Simulation summary

We ran ωB97X-D3(BJ) on the reactant complex of the gas-phase protolysis Sn(N(CH3)2)4 + HCOOH → Sn(N(CH3)2)3(HCOO) + HN(CH3)2 (singlet) and found that its interatomic distance R(Sn-N) for the bond cleaved during the reaction is 2.06 Å, its Mayer bond order of the reaction's scissile Sn–N bond is 0.73, its interatomic distance R(H-O) for the bond cleaved during the reaction is 1.04 Å, its Mayer bond order of the reaction's scissile H–O bond is 0.81, its Sn-O internuclear distance for the bond formed in going from reactants to products is 3.76 Å and its Mayer bond index of the Sn-O bond that the reaction creates is 0.03.
When the gas-phase protolysis Sn(N(CH3)2)4 + CH3OH → Sn(N(CH3)2)3(CH3O) + HN(CH3)2 is calculated with ωB97X-D3(BJ), the internuclear separation of the reacting Sn–N bond in the first reactant is 2.01 Å, the Sn–N Mayer bond order in the first reactant (reacting bond) is 0.87, the net charge on the Sn atom in reactant 1 by Hirshfeld partitioning is 0.66 e, the length of the reacting H–O bond in the second reactant is 0.96 Å and the Mayer bond index for the H-O bond that reacts in the second reactant is 0.98.
We ran ωB97X-D3(BJ) on the product complex of the gas-phase ligand exchange Sn(N(CH3)2)4 + Al(CH3)3 → Sn(N(CH3)2)3(CH3) + Al(N(CH3)2)(CH3)2 (multiplicity: singlet) and found that its interatomic distance R(Sn-N) for the bond cleaved during the reaction is 2.40 Å, its Mayer bond order of the reaction's scissile Sn–N bond is 0.39, its interatomic distance R(Al-C) for the bond cleaved during the reaction is 4.03 Å, its Mayer bond order of the reaction's scissile Al–C bond is 0.00, its Sn-C internuclear distance for the bond formed in going from reactants to products is 2.13 Å and its Mayer bond index of the Sn-C bond that the reaction creates is 1.16.